First-principles data

## In2Ga2N3As (space group Pmm2), on the lattice of In2Al2N3As
r2SCAN results
density of states N(E) averaged over approximately E$_{F}$ ± 0.2 eV: 0.094 states/eV per atom

## Hf2InC MAX phase (space group P63/mmc)
PBEsol results
density of states N(E) averaged over approximately E$_{F}$ ± 0.2 eV: 0.242 states/eV per atom

## tetragonal Ga$_{2}$SiTe (space group No. 122), under uniaxial strain of -2% in the [001] direction
r2SCAN results
total energy per atom referenced to zero strain: 2.219 meV atom⁻¹
uniaxial stress (tension positive): -1.354 GPa

## tetragonal SrAg$_{2}$S$_{2}$ (space group No. 141)
r2SCAN results
ΔH$_{f}$: -1.07 eV atom⁻¹

## orthorhombic SnGe$_{5}$Si$_{2}$ (space group No. 25)
PBEsol results
ΔH$_{f}$: 0.04 eV atom⁻¹

## NiSiP (space group F-43m)
r2SCAN+rVV10 results
density of states N(E) averaged over approximately E$_{F}$ ± 0.2 eV: 0.518 states/eV per atom
average electron speed at the Fermi level: 5.755 10⁵ m/s
isotropically averaged Drude plasma energy: 6.107 eV
direction-averaged ρλ: 8.538 10⁻¹⁶ Ω m²

## trigonal Sn$_{3}$TiS$_{2}$Se$_{3}$ (space group No. 156)
optB88-vdW results
density of states N(E) averaged over approximately E$_{F}$ ± 0.2 eV: 0.437 states/eV per atom

## In6AlAs7 (space group R3m), on the lattice of In6AlP7
B3LYP+SOC results
calculated band gap: 1.25 eV

## trigonal In$_{3}$B$_{3}$As$_{4}$Sb$_{2}$ (space group No. 156)
PBEsol results
Θ$_{D}$ (elastic): 240.3 K

## α-SnS (space group Pnma)
DD-RSH-CAM results
remark: doubtful: the result may owe much to the strain of another method's geometry
calculated band gap: 1.30 eV
measured: band gap = 1.1 eV (herzenbergite, indirect)

## Sn3AsO4F3 (space group R3)
PBEsol results
C$_{13}$: 4.93 GPa
C$_{33}$: 47.96 GPa
C$_{44}$: 14.23 GPa
Poisson's ratio from the Hill-averaged bulk and shear moduli: 0.151
speed of sound (longitudinal, polycrystalline): 2.430 km/s
transverse acoustic velocity v$_{T}$ in polycrystalline form: 1.558 km/s

## 4H-germanium, under biaxial strain of +3.6% in the (11$\bar{2}$0) plane
r2SCAN results
total energy per atom referenced to zero strain: 28.35 meV atom⁻¹
⟨σ$_{∥}$⟩ (tension positive): 5.246 GPa

## columbite titanium dioxide, uniaxially strained by +2.4% along [010], zero transverse strain
HSE06 results
calculated E$_{g}$ (direct): 4.173 eV
measured: unstrained TiO2 (anatase, I41/amd): smallest direct gap = 3.5 eV

## cubic TiAuAl (space group No. 216)
MS2 results
electron band mass: 0.55 mₑ

## monoclinic AgZnAlS$_{3}$ (space group No. 8)
r2SCAN results
atomic volume: 20.7 A^3/atom

## cubic barium hexafluorosilicate (space group No. 225), under biaxial strain of +3% in the (001) plane
r2SCAN results
remark: without LO-TO splitting
maximum zone-center phonon frequency (no LO-TO splitting): 706 cm-1